compound & system & theory & remark & result \\
\hline
wurtzite ZnO(10-10) face after fluorination to 11.9 F atoms per nm² & surface Zn atom (bonded to 2 F and O, and to Cl of the adsorbate; 1.3 Å below the adsorbate-free surface's top heavy atom) beside reacted HCl (split into Cl (on Zn) and H (on O)), coverage 0.75 per nm² & r2SCAN ΔSCF on r2SCAN+rVV10 geometries & its lab check passed, but had no case like this; the surface is metastable, as it has a lower form; other products may be lower & Zn 2p3/2 binding energy shift relative to the substrate peak 0.96 eV; initial-state part of BE(Zn 2p3/2) − BE(substrate Zn 2p3/2) 0.36 eV; ΔBE_final(Zn 2p3/2) vs. substrate peak 0.60 eV \\
a shorted capacitor of polar (Pca21) ZrO2 (111) between Ru(0001) electrodes & 6 cation planes thick, hcp Ru strained to fit the film, abrupt single-domain model, polarization counted from cubic fluorite, polarized from bottom to top, with one O vacancy just above cation plane 5 from the bottom (by its place in the cubic fluorite), on a site that is fourfold in the bulk, one per 46 Å², neutral cell & PBEsol on r2SCAN+rVV10 geometries & not checked against measurements & VFE (uncorrected, relative to O$_{2}$ at 0 K) 5.49 eV \\
the reactant complex of the gas-phase oxygen transfer NiCl2 + N2O → NiOCl2 + N2 & triplet & r2SCAN-D4//ωB97X-D3(BJ) & not checked against measurements & ΔH(298 K) relative to separated reactants -21.5 kJ/mol \\
amorphous In-Ga-Zn-O (In:Ga:Zn = 5:1:6) & In atom (neighbours O at 2.10, 2.17, 2.17 and 2.39 Å; H at 1.79 Å; nearest metal Zn at 3.02 Å; 1.79 Å from the defect) at an O vacancy with one H 2.7 Å away (charge -1; as H on metal; the missing O was bonded to 2 In and 2 Zn; the metals nearest to the vacant site are In at 1.7 Å, Zn at 1.9 Å, In at 2.0 Å, Zn at 2.7 Å and Ga at 3.6 Å) & LAK ΔSCF on r2SCAN geometries & not checked against measurements; a learned potential made the glass; it may ionize in a larger cell; metals trap two of the electrons, and in HSE06 such forms are almost never as stable as charge +1; without the cell's charged background, about 0.2 eV higher per unit of positive charge & In 3d core-level binding energy shift relative to the In average in the defect-free film -0.21 eV \\
α-Al$_{2}$O$_{3}$ & substitutional hafnium on the aluminum site adjacent to substitutional hafnium on the aluminum site (Hf$_{\mathrm{Al}}$–Hf$_{\mathrm{Al}}$), charge +1, spin 1/2, about D3 symmetry & DD-PBE0 on HSE06 geometries & - & spin population summed over all Al atoms 0.02 electrons; spin population summed over all Hf atoms 0.68 electrons; spin population summed over all O atoms 0.30 electrons \\
protolytic elimination of HCl from In(OH)$_{2}$Cl + H$_{2}$O to form In(OH)$_{3}$ in the gas phase & - & ωB97X-D3(BJ) & - & 298 K reaction entropy at 1 bar -7.8 J/(mol K); change in zero-point energy on reaction -6.9 kJ/mol \\
bare θ-TaN(0001), ending in Ta & N atom (in C4H12NSi; bonded to 2 C and Si, and to Ta of the surface) of reacted SiMe3(NMe2) (split into C4H12NSi (on Ta), CH2 (on Ta) and H (on Ta)), coverage 1.12 per nm² & PBEsol ΔSCF on r2SCAN+rVV10 geometries & not checked against measurements; the surface is metastable, as it has a lower form; other products may be lower & core-level N 1s binding-energy shift (relative to N bonded to 2 C and Si in gaseous SiMe3(NMe2), after adding the adsorbate-free surface's work function) 0.46 eV \\
adsorbate-free Rh(111) surface & ordered monolayer of the carboxylic acid C12H24O2 (R-COOH → RCOO* + ½ H2, R = undecyl), 4.6 molecules per nm², 2 per cell & rev-vdW-DF2 & this kind of calculation missed its lab check & film thickness from the topmost atom of the uncoated substrate to the topmost atom of the monolayer, ignoring hydrogen 14.4 Å \\
the reaction Mo(CH2CHCH2)Cp(CO)2* → Mo(CH2CHCH2)(CO)2* + (Cp)* on Mo(321) precovered with 6.6 CO per nm² & 1.67 nm² cell & harmonic transition-state theory on optB88-vdW//rev-vdW-DF2 & the same calculation in rev-vdW-DF2 missed its lab check on clean surfaces' barriers; the barrier may be far too high, as the path may not begin at the reactant's lowest pose; the path may rise further; any barrier to entering the layer is left out; only an estimate, as no saddle converged; may be too fast, as any rise to the separated fragments isn't counted & common logarithm of the reaction probability per surface collision from the gas phase at 300 °C, layer blocking not included -1.4 \\
intermediate in the aqueous oxidation of the Si-Si bond of SiH2-SiH2 in the ring SiH2(SiH2)4 (a cluster model of amorphous silicon) by H2O2 & 3 further explicit waters, etchant at 1 mol/L, multistep oxidation; at this point: adduct & B3LYP-D4/C-PCM & - & Si-Si bond distance (bond to the leaving group) 2.357 Å; length of the new Si-O bond 2.050 Å; angle between the newly bound group and the leaving group at the reaction center 87 ° \\
a single Hf adatom on Ta(100) & - & DFT (PBEsol) & the same calculation in r2SCAN+rVV10 missed its lab check on barriers & lowest hopping diffusion barrier 0.531 eV \\
aqueous conversion of [Ce(C3H2O4)(OH)(H2O)4]⁺ (distorted pentagonal bipyramidal, singlet, ligand bound by 2 carboxyl O) to [CeO(C3H3O4)(H2O)5]⁺ (pentagonal bipyramidal, singlet, ligand bound by 1 carboxyl O, protonated at carboxyl O) & balanced by liquid water; ligand, in any protonation state: malonate & ωB97M-V/SMD//B3LYP-D4 with no outer waters & not checked against measurements & ΔG°(25 °C) 10.5 kJ/mol \\